DFT results

Hf3Zr2SSe9 (P3m1), Cl substituting for Se (site 1 of 9), 1 in 36 by DD-r²SCANH (remark: doubtful) → net magnetic moment of the simulation cell (spin only) 0.500 μ_B, maximum local spin moment 0.082 μ_B
IrGaGe2 (Cmcm) by HSEsol → density of states within about 0.2 eV of the Fermi energy 0.163 states/eV per atom
Sn6SiO8 (F-43m), bismuth-on-silicon substitution (BiSi), 1 in 4 by r²SCAN+rVV10 (remark: doubtful) → net magnetic moment of the simulation cell (spin only) 1 μ_B
(001) Ag2SeO4 surface (Fddd), 12.5 Å film by DFT (r2SCAN) → CBM depth below vacuum 5.38 eV